First-principles data

bare Mo(110) slab, MoCl5 adsorbed on a full inhibitor layer of C6H6 (bound by C6H6 → C6H5* + ½ H2; 2.6 per nm²), less one molecule per cell,, slab cell with a surface area of 1.54 nm²
functional: r2SCAN+rVV10
shortest distance from the molecule's Cl to the surface's Mo: 2.45 Å
shortest distance from the molecule's Mo to the surface's Mo: 2.60 Å
height of the precursor's Mo above the undisturbed layer's top heavy atom: -0.2 Å
net Bader charge of the adsorbed molecule: -1.89 e